DFT results

## C4H12Br6O4Ta2 (P-1), -4.5% biaxial strain in the (001) plane, other dimensions held
SevenNet-l3i5+D3(BJ) (machine-learned potential) results
remark: doubtful: it relaxed to a cell whose proportions differ from the given one's by over 8%
energy relative to the unstrained structure: 7.930 meV/atom
direction-averaged in-plane stress σ_ip (positive for tension): -2.269 GPa